Simulation summary

## tetragonal Ga₂Pt₂Y (space group No. 129)
r²SCAN results
R(450 nm): 45 %
R(550 nm): 53 %
R(633 nm): 59 %
R(650 nm): 60 %

## orthorhombic ZnRhSm (space group No. 62)
r²SCAN results
R(450 nm): 56 %
R(550 nm): 56 %
R(633 nm): 55 %
R(650 nm): 55 %

## La4Bi2SbP (space group P2/m)
r²SCAN+rVV10 results
R(450 nm): 40 %
R(550 nm): 35 %
R(633 nm): 32 %
R(650 nm): 33 %

## tetragonal CuY₂Sb₄ (space group No. 115)
r²SCAN+rVV10 results
R(450 nm): 42 %
R(550 nm): 42 %
R(633 nm): 49 %
R(650 nm): 51 %